crystal  space group  case  method  remark  result
Ta2FeSi2  #127  -  PET-OMat-S (machine-learned potential)  -  elastic constant C44 122.5 GPa; Poisson's ratio (Hill average) 0.267; longitudinal speed of sound in a polycrystal 5.681 km/s; transverse speed of sound in a polycrystal 3.203 km/s; elastic Debye temperature 437.1 K
Ag7Cu3  #12  at 8 gigapascals  r2SCAN meta-GGA  -  longest distance from Ag to its first shell of neighbours 2.946 Å; change in volume -5.770 %
HfTa2Pt2S10  #12  (001) plane strained biaxially by +1.5%  r²SCAN+D3(BJ)  -  density of states within about 0.4 eV of the Fermi level 0.303 states/eV per atom; energy relative to the unstrained cell 2.450 meV/atom; mean in-plane stress, positive in tension 1.329 GPa
MoCrIr6  #123  -  r2SCAN meta-GGA  -  formation energy -0.30 eV per atom
HfZrW2C2N2  C2/m  -  rev-vdW-DF2  -  density of states within about 0.4 eV of the Fermi level 0.420 states/eV per atom
RuCoNi2Si8  R-3m  at 6 GPa  HSE06 hybrid DFT  -  calculated band gap 0.00 eV
Fe2Rh5Ni  #139  -  MACE-MPA-0 (machine-learned potential)  -  formation energy -0.04 eV per atom
Na2FeC5N6H4O3  #58  -  DFT-LDA  doubtful  hole mass (harmonic mean over directions) 5.309 m_e
CaHg3STe3  #38  -  HSE06 hybrid DFT  -  calculated band gap 0.30 eV
Rb2ZrClBr5  #107  -  r2SCAN meta-GGA  doubtful  hole mass (harmonic mean over directions) 1.167 m_e
W2GeSn3  Cm  +2.25% shear strain between [010] and [001]  rev-vdW-DF2  -  density of states within about 0.2 eV of the Fermi level 0.299 states/eV per atom
LiMgBN2  #119  -  GGA-PBEsol  -  volume 12.6 Å³ per atom
SrPd3Cu2  #191  -  HSE06 hybrid DFT  -  density of states within about 0.2 eV of the Fermi level 0.226 states/eV per atom
bismite (bismuth trioxide)  -  +2% strain along the [100] axis, no transverse cell relaxation  SevenNet-l3i5 (machine-learned potential)  -  energy relative to the unstrained cell 1.744 meV/atom; uniaxial stress, positive in tension 1.602 GPa
Au2CuIn  #119  -  HISS  -  density of states within about 0.2 eV of the Fermi level 0.234 states/eV per atom; mean Fermi velocity 12.92 10⁵ m/s
MgLa2FeO6  #12  at 2 gigapascals  r2SCAN meta-GGA  doubtful: the run may have ended in a false, metastable or unconverged electronic or spin state  shortest distance from Fe to its first shell of neighbours 1.876 Å; longest distance from Fe to its first shell of neighbours 1.877 Å